When Ba2CuNiN2 (space group P2_1/c, monoclinic) is calculated with r²SCAN, the energy of formation is -0.51 eV/atom. When CaRu3Rh3P4 (space group P-6m2, hexagonal) is calculated with r²SCAN, the net moment is 0.00 μB/atom. When Sr2BiInO6 (space group R-3, rhombohedral) is calculated with r²SCAN, the net moment is 0.00 μB/atom. When GaP with 10% GaAs, doped with 10^18.7 cm⁻³ Be, grown at 1000 °C with anion share 0.6 is calculated with VASP (PBEsol with hybrid band edges), the log10 of the holes per cm³ is 18.69 and the supersaturation is -0.407 eV.